Calculated properties

Task: estimate the r2SCAN result for Ga_Sn (site 3 of 4) in Au₃Cu₅Sn₈ (space group P2/m, #10) (12.5% Ga).
Answer: DOS within ~0.4 eV of E_F 0.327 states/eV per atom